Simulation summary

At the DFT-r2SCAN level, rutile hafnium(IV) oxide (P4_2/mnm) (remark: doubtful: it includes the strain energy of another functional's geometry) shows a ΔE (vs. Pca21 phase) of 21.07 meV per atom.